r2SCAN+rVV10 predicts that a surface Ru atom (bonded to 9 Ru, and to O of the adsorbate; 1.2 Å below the adsorbate-free surface's top heavy atom) beside intact adsorbed O3 on (0001) face of ruthenium with 25% of its hcp hollows filled by oxygen in a 2×2 superstructure (adsorbate coverage of 0.99 per nm²) (remark: at best metastable, as a reacted form is lower) has a minimum bond distance r_min(Ru–Ru) of 2.59 Å, a d_max(Ru–Ru) of 2.72 Å and a r(Ru_surf–O_ads) of 1.95 Å.